## atomic Rh adsorbed on Rh(211) precovered with 15.0 O per nm², 1.07 nm² cell
rev-vdW-DF2 results
remark: the surface itself rearranges; the layer rearranges into a higher form than its reference, and a lower one may exist; the search may have missed a lower arrangement of the layer
shortest Rh_ads–Rh_surf distance: 2.51 Å

## the reaction Al(CH3CH(CH2)CH3)2(EtCp)* → Al(CH3CH(CH2)CH3)2* + (EtCp)* on Al-terminated NiAl(100)
RPBE//rev-vdW-DF2 results
remark: the path may not begin at the reactant's pose; further bonds break past the saddle
apparent activation energy relative to the gas-phase reactant: 0.03 eV

## α-alumina [R3̄c], La atom occupying an Al lattice site neighboring an O monovacancy, total spin moment of 0 μB in the +2 charge state and 1 μB in the +1 charge state, with a metastable structure in the +1 charge state
HSE06 results
remark: such values missed their lab check
reorganisation energy λ for q = +2, starting at the q = +1 equilibrium geometry: 1.46 eV
electron–phonon coupling strength (Huang–Rhys factor) in charge state +2, from the geometry of charge state +1: 25
ħΩ (charge +2, +2/+1 configuration coordinate): 50 meV
reorganisation energy λ for q = +1, starting at the q = +2 equilibrium geometry: 1.44 eV
electron–phonon coupling strength (Huang–Rhys factor) in charge state +1, from the geometry of charge state +2: 24
ħΩ (charge +1, +2/+1 configuration coordinate): 50 meV

## non-crystalline InGaZnO₄, reaction Zn-O + NH3 → Zn-NH2 + H-O of one molecule with one Zn-O bond, at one 1.97 Å bond picked as typical, with the attacked Zn bonded to 5 O, and the leaving O to 1 Zn and 3 In at angles of 92°, 115° and 139° to the bond, with the molecule beside it, before it reacts
r²SCAN+rVV10 results
remark: a learned potential made the glass; other bonds change too
Bader charge on Zn at the site of attack: 1.33 e
leaving O Bader charge: -1.27 e
Bader charge q of the N from the incoming molecule: -1.37 e
Bader charge on the transferred H atom: 0.46 e

## Ga-Zn-O in the amorphous phase (Ga:Zn at. ratio 1:1), O atom (bonded to 1 Ga and 3 Zn; to 1 Ga and 2 Zn without the defect; 3.79 Å from the defect) at an O vacancy (charge 0; the missing O was bonded to 2 Ga and 1 Zn; nearest metals Ga at 1.7 Å, Zn at 1.9 Å, Ga at 2.9 Å, Ga at 3.0 Å and Ga at 3.6 Å)
LAK on r²SCAN geometries results
remark: such values missed their lab check; a learned potential made the glass; includes a lasting rearrangement of the glass
C_Q (e²qQ/h) of ¹⁷O: 2.44 MHz

## the reaction Co(iPr-dad)2* → Co(CH3CH(CH3)NCHCNCH(CH3)CH3)(iPr-dad)* + H* on Co/Si-terminated CoSi(100) precovered with 3.8 I per nm², 1.56 nm² cell, iPr-dad: 1,4-diisopropyl-1,4-diazabutadiene
RPBE//rev-vdW-DF2 results
remark: the search may have missed a lower arrangement of the layer; any barrier to entering the layer is left out
apparent activation energy relative to the gas-phase reactant: 1.93 eV

## Nb₄N₃ [I4/mmm], Pd atom occupying a N lattice site, energetically preferred site among the inequivalent ones
r²SCAN results
Pd Bader charge: -1.31 e
local magnetic moment on Pd: 0 μB
trace of the relaxation volume tensor: 14.9 Å3
closest Pd-Nb contact: 2.43 Å
closest Pd-N contact: 3.09 Å

## Ag-doped m-HfO₂ (P21/c), 6.25 cat% Ag, with 4.69% compensating O vacancies, fully relaxed, single Hf₃₀Ag₂O₆₁ SQS
HSE06 results
remark: not checked against measurements
calculated bandgap (counting any defect levels): 3.87 eV

## hydroxylated anatase TiO₂(001) slab with 4.7 terminally bound OH per nm² of surface, O atom (in C4H11O3Ti; bonded to C and Ti, and to Ti of the surface) of the adsorbed product of the step O-Ti(OEt)3* + H2O → O-Ti(OH)(OEt)2* + EtOH (earlier: Ti(OEt)4 monomer binds at O-H and loses OEt as EtOH), surface coverage 0.78 nm⁻²
PBEsol ΔSCF on r²SCAN+rVV10 geometries results
remark: not checked against measurements; the real surface's full reconstruction is left out; the product may have lower forms
core-level O 1s binding-energy shift (relative to O bonded to C and Ti in gaseous Ti(OEt)4): 0.39 eV

## a shorted capacitor of tetragonal (P4mm) PbZr0.5Ti0.5O3 (001) between Rh(001) electrodes, 17 cation planes thick, ending in (Zr,Ti)O2, ordered alloy, fcc Rh strained to fit the film, abrupt single-domain model
TASK on r²SCAN+rVV10 geometries results
remark: the same calculation in r2SCAN+rVV10 missed its lab check; the electrode is strained by up to 6.0%; includes any change in the interface's bonding
n-type SBH difference between polarization states (away from minus toward the electrode): 1.11 eV

## Au [Fm-3m], F trapped at a vacancy, F next to 12 Au, including the vacancy's formation, F taken from HF with release of H2
PBEsol on rescaled r²SCAN geometries results
remark: not checked against measurements
solution energy E_sol excluding zero-point energy: 2.15 eV

## polar orthorhombic (Pca21) ZrO2, (101) film at +3% biaxial strain, uniform polarization reversal with oxygen crossing the cation planes, through Pbcm
r²SCAN+rVV10 results
remark: this method missed its lab check; real films switch at far lower fields
intrinsic coercive field for forward switching, from the steepest slope of the energy path: 16.4 MV/cm
backward-switching intrinsic E_c, from the steepest gradient of the energy–polarization path: 16.5 MV/cm

## transition state of the gas-phase ligand exchange Ni(acac)2 + Al(CH3)3 → Ni(acac)(CH3) + Al(acac)(CH3)2, triplet path, step 2 of 2; acac: acetylacetonate
ωB97X-D3(BJ) results
Al–O separation for the bond created by the reaction: 1.88 Å
Mayer bond index of the Al-O bond that the reaction creates: 0.53

## monolayer GaSe-type AlTe on a polar monolayer of α-In2Se3-type In2S3, 1×1 on 1×1 cells, the polar layer strained to fit, the polar layer's dipole away from GaSe-type AlTe, which lies on its sixfold side
optB86b-vdW results
remark: not checked against measurements; rough, as the gap is nearly or fully closed; sensitive to the choice of valence shells
interlayer cohesive energy: 22.51 meV/Å²
interlayer spacing d (between the facing atomic planes): 2.940 Å

## a-ZrO₂/a-Al₂O₃ stack, interstitial H (charge -1; 4.0 Å into the amorphous ZrO2 from the interface; nearest its centre are H at 0.0 Å, Zr at 2.1 Å and Zr at 2.2 Å) in a stack
PBEsol on HSE06 geometries results
remark: atoms' shifts narrowly missed their lab check; one small model of the interface; includes a wider rearrangement of the stack
initial-state shift in the 3d binding energy of one zirconium atom caused by the defect centered 2.1 Å away: -0.06 eV
initial-state shift in the 3d binding energy of one zirconium atom caused by the defect centered 2.2 Å away: -0.33 eV
initial-state O 1s BE shift due to the defect for the atom with the lower of 2 distinct values 2.3 Å from its center: -0.27 eV
defect-induced O 1s BE shift without final-state effects (one atom 2.3 Å from the defect center, higher signed value of the 2 site types there): 0.12 eV
initial-state shift in the 1s binding energy of one oxygen atom caused by the defect centered 2.4 Å away: -0.26 eV
initial-state O 1s BE shift due to the defect for the atom with the lower of 2 distinct values 2.5 Å from its center: -0.13 eV

## 4H-silicon carbide [P6₃mc], Be atom occupying a Si lattice site neighboring a Ti atom occupying a Si lattice site, Si_h–Si_k site pair, M(q = -1) = 1 μ_B, M(q = -2) = 0 μ_B
r²SCAN results
remark: such barriers missed their lab check, and real ones can be far lower
electron capture barrier E_b (classical, CCD, initial charge state q = -1): 0.57 eV

## SnS-type SnGeSSe monolayer in which Ge and S sit on the upper side and Sn and Se on the lower side, PE phase, fully optimized cell
r²SCAN results
remark: not checked against measurements
relative energy (polar phase set to zero): 289.21 meV per 4-atom cell

## polar orthorhombic hafnium oxide [Pca2₁], F atom occupying an O lattice site neighboring a Sr atom occupying a Hf lattice site, lowest-energy configuration for each charge state
HSE06 results
remark: not checked against measurements
ΔE_f (q = -1, E_F = E_VBM) at a hydrostatic volume change ΔV/V_0 = -1.5%: 279 meV
ΔE_f (q = -1, E_F = E_VBM) at a hydrostatic volume change ΔV/V_0 = +1.5%: -270 meV
change in defect formation energy at -2% biaxial strain in the (001) plane for charge state -1, with the Fermi level at the VBM: 432 meV
change in defect formation energy at +2% biaxial strain in the (001) plane for charge state -1, with the Fermi level at the VBM: -448 meV
change in defect formation energy at -1% strain under uniaxial stress along [100], charge state -1, Fermi level at the VBM: 54 meV
change in defect formation energy at +1% strain under uniaxial stress along [100], charge state -1, Fermi level at the VBM: -54 meV

## O vacancy near the interface of SiO₂ on a Si₀.₇₅Ge₀.₂₅(110) layer strained to the Si lattice, 3.4 Å from interface 2 in a-SiO₂, coordinated by 2 Si
HSE06 results
remark: one site in one model; shallow levels aren't counted
charge state with the lowest formation energy at every Fermi level in the Si₀.₇₅Ge₀.₂₅ gap: 0.00 e

## gaseous PEt2, name: diethylphosphorus
G0W0@ωB97X-D3(BJ)//ωB97X-D3(BJ) results
remark: not checked against measurements
binding energy of occupied level 13, counted from the highest, with levels of like energy grouped: 17.7 eV
binding energy of occupied level 14, counted from the highest, with levels of like energy grouped: 20.1 eV
binding energy of occupied level 15, counted from the highest, with levels of like energy grouped: 21.4 eV
binding energy of occupied level 16, counted from the highest, with levels of like energy grouped: 24.2 eV
binding energy of occupied level 17, counted from the highest, with levels of like energy grouped: 24.7 eV

## non-crystalline Y₂O₃, one H2 molecule, at one cell's bottleneck, in a ring of 3 Y and 3 O atoms, centred 1.68 Å from the nearest atom of the undisturbed glass, closest contact H to O 1.62 Å
r²SCAN+rVV10 results
remark: not checked against measurements; a learned potential made the glass; bonds of the glass change; for the intact gas, which may also react with the glass; counted from a lower form of the glass; a lower path may be missing
percolation barrier for permeation through the glass, measured from the free gas: 1.85 eV
migration barrier from the lowest-energy site to the highest saddle point on the most favorable path through the glass: 1.84 eV
ZPE-corrected minus uncorrected permeation barrier: 0.21 eV

## bond cleavage in adsorbed SiFI₂ yielding SiI₂* + F* on the Mo/Si termination of tetragonal MoSi₂(110)
r²SCAN+rVV10//rev-vdW-DF2 results
remark: not checked against measurements
reaction energy E_rxn, non-interacting separate adsorbates: 0.85 eV

## α-cristobalite SiO₂(101) surface with 4.9 single silanol groups per nm², band of the Si-O stretch of O bonded to Si and Sn (mixed with the Sn-O stretch of O bonded to Si and Sn; one mode per cell) at the reacting site after the step O-SiMe3* + Sn(NMe2)4 → O-Sn(NMe2)3* + SiMe3(NMe2) (earlier: SiMe3(NMe2) binds at O-H and loses NMe2 as HNMe2), 1.6 nm² supercell
PBEsol results
remark: not checked against measurements; the product may have lower forms; rough, from few k-points
per-cell infrared absorption intensity summed over x and y in the surface plane: 50 km/mol

## niobium arsenide (NbAs) [I4₁md], unsupported (001) film with a thickness of 2.95 nm, made, 20-atomic-layer film with inequivalent surfaces, ordered F overlayer (8.3 atoms nm⁻²) on the Nb-terminated top side, at 300 K, current parallel to the less conductive in-plane <100> axis, atomic-sphere projection
r²SCAN results
G_layer/G_total (ballistic, layer 12 from the top, As): 0.7 %
G_layer/G_total (ballistic, layer 13 from the top, Nb): 5.1 %
G_layer/G_total (ballistic, layer 14 from the top, As): 1.3 %
G_layer/G_total (ballistic, layer 15 from the top, Nb): 8.5 %
G_layer/G_total (ballistic, layer 16 from the top, As): 1.4 %
G_layer/G_total (ballistic, layer 17 from the top, Nb): 8.9 %

## gaseous MgH(tBu), name: (tert-butyl)hydridomagnesium
G0W0@ωB97X-D3(BJ)//ωB97X-D3(BJ) results
remark: not checked against measurements
binding energy of occupied level 8, counted from the highest, with levels of like energy grouped: 17.6 eV
binding energy of occupied level 9, counted from the highest, with levels of like energy grouped: 22.0 eV
binding energy of occupied level 10, counted from the highest, with levels of like energy grouped: 24.7 eV

## tin on the indium site with added fluorine near the interface of a-HfO₂ on a-In₂O₃, in the amorphous In₂O₃, 3.0 Å away from interface 1
TASK results
remark: one site in one model; a metastable level in HSE06; the glass itself may hold the carrier; involves a charge at which the stack's own anions bond to each other; the same calculation in HSE06 missed its lab check
+2/+1 CTL referenced to the VBM of amorphous In₂O₃: 0.05 eV

## N on C's site with added H near the interface of nitrided SiO2 on the polar faces of 4H-SiC, 1.4 Å into the 4H-SiC from interface 1, the Si face, (0001), of 4H-SiC against nitrided SiO2
TASK results
remark: one site in one model; the same calculation in HSE06 missed its lab check
ε(0/-1) − E_VBM, 4H-SiC: 2.94 eV

## H-covered AlN(0001), neutral P atom on N's site, H on three top atoms in four, 1.00 nm² cell
r²SCAN+rVV10 results
remark: this method missed its lab check; includes a rearrangement of the surface
segregation energy from the sixth atomic layer to the second atomic layer (negative if favourable): -2.21 eV

## YAl₃N₄ [Cm], Ar interstitial defect, atomically ordered alloy
r²SCAN results
remark: the guest may have taken a host atom's site; this charge state isn't settled
Ar–Al nearest-neighbour bond length for charge +3: 2.72 Å

## HfSiO4 [I41/amd], N on O's site, net spin 1 μB at charge +4 and 2 μB at charge +3
DD-r²SCAN results
remark: it has rearranged away from the named sites; the same atoms are lower as another defect; one charge is never the lowest (negative U); the spin is unsure
configuration-coordinate difference ΔQ between the q = +4 and q = +3 equilibrium geometries: 10.22 amu^½ Å
ΔR_max between charge states +4 and +3: 1.24 Å

## SiO2 on Si3N4, O atom (bonded to 2 Si at 1.61 to 1.62 Å with an angle of 130°; 4.6 Å from the defect's centre; 1.6 Å into the amorphous SiO2 from the interface) at an O vacancy (charge 0; 0.2 Å into the amorphous SiO2 from the interface) in a stack
r²SCAN ΔSCF on HSE06 geometries results
remark: atoms' shifts narrowly missed their lab check; one small model of the interface
oxygen 1s binding energy minus its average over the interior of the amorphous SiO₂ lacking the defect: -0.39 eV

## rhombohedral LaAlO3 [R-3c], Fe on Al's site, net spin 5 μB at charge 0 and 4 μB at charge -1
HISS results
remark: such values missed their lab check
reorganisation energy λ for q = 0, starting at the q = -1 equilibrium geometry: 1.10 eV
electron–phonon coupling strength (Huang–Rhys factor) in charge state 0, from the geometry of charge state -1: 23
ħΩ (charge 0, 0/-1 configuration coordinate): 41 meV
reorganisation energy λ for q = -1, starting at the q = 0 equilibrium geometry: 1.09 eV
electron–phonon coupling strength (Huang–Rhys factor) in charge state -1, from the geometry of charge state 0: 23
ħΩ (charge -1, 0/-1 configuration coordinate): 40 meV